First-principles data

crystal	space group	system	theory	result
Lu₄Hf₃O₁₂	P-1, triclinic	-	DFT-r2SCAN	density 9.94 g/cm³; energy above competing phases -15 meV/atom; cohesive energy 7.56 eV/atom
HfSnO₄	Cmmm, orthorhombic	-	r2SCAN for the defects, against the other code's G0W0 band edges	p-type doping limit above G0W0's valence-band top 1.10 eV; n-type doping limit below G0W0's conduction-band bottom -0.35 eV
Sr2NiTaO6	I4/m	-	DFT-r2SCAN	shear modulus 72 GPa; Young's modulus 190 GPa
MoPt2-type WPt₂	-	(015) surface plane	DFT-r2SCAN	surface energy 2.63 J/m2
CdZnGeS4	I-4	-	DFT-r2SCAN	energy of formation -0.68 eV/atom
HfTi₃N	C2/m, monoclinic	-	DFT-r2SCAN	energy of formation -0.83 eV/atom
ZnGaSnSb3	Cm	-	r2SCAN+rVV10	bulk modulus 52 GPa
Ba8Pt8Te8SeO47	P1	(001) surface	DFT-r2SCAN	surface energy 0.80 J/m2